Calculated properties

clean In$_{2}$O$_{3}$(111) (bixbyite, space group Ia-3), surface In atom (bonded to 5 O, and to F of the adsorbate; 0.8 Å below the adsorbate-free surface's top heavy atom; one of 2 alike) beside reacted F2 (split into 2 × F (on In)), areal coverage of 0.56 per square nanometer | r²SCAN ΔSCF on r²SCAN+rVV10 geometries (remark: its lab check passed, but had no case like this; other products may be lower) | core-level In 3d5/2 binding-energy shift (relative to the substrate's own line) -0.06 eV | initial-state part of the In 3d5/2 shift (relative to the substrate's own line) -0.25 eV | final-state (screening) part of the In 3d5/2 shift (relative to the substrate's own line) 0.19 eV